Task: estimate the PBE result for Zr2SnGeO8 (Immm) (remark: doubtful: it includes the strain energy of another functional's geometry).
Answer: mixing energy relative to ZrSnO₄ and ZrGeO₄ in the Cmmm structure 3.592 meV atom⁻¹